First-principles data

HSE06 hybrid DFT predicts that the (110) surface of Hf2ZrC3 (I4/mmm) (6.9 Å film) (remark: doubtful: it includes the strain energy of another functional's geometry) has a surface energy σ of 1.8 J m⁻².
PET-OMAD-S+D3(BJ) (machine-learned potential) predicts that neutral antisite Bi on the Te sublattice (site 3 of 5) in a sheet of BiSb3SeTe5 (20-atom cell, μi = μi(pure element)) has a formation energy of 1.1 eV.
HSE06 hybrid DFT predicts that UV2O6 (P-31m) has a maximum site-projected spin moment of 1.163 Bohr magnetons.
MACE-MPA-0 (machine-learned potential) predicts that a neutral vacant Sc site (15-fold site) in Sc3IrO (Cmcm, no. 63) (30-atom cell, μi = μi(pure element)) has a formation energy of 2.5 eV.
DFT (PBEsol) gives a (101) slab of Ti3TaMn2 (thickness: approx. 11 Å, indexing: ordered cell, substitution: Cr for outermost Mn) a work function Φ of 3.8 eV.
HSE06 hybrid DFT predicts that a (010)-oriented surface of SrCuMnSe3 (P21/m, no. 11) (film thickness 5.9 Å) (remark: doubtful: it includes the strain energy of another functional's geometry) has a surface energy σ of 0.5 J m⁻².
rVV10 gives neutral antisite Se on the Sb sublattice (3-fold site) in Sb2OSSe (C2/m, no. 12) (periodic cell with 30 atoms) a computed largest energy gap near the Fermi level of 0.580 eV and a computed occupied-unoccupied gap of 0.000 eV.
EV93 predicts that the (100) surface of CuAsSe2 (Pna21) (3.8 Å film) has an IP of 4.6 eV.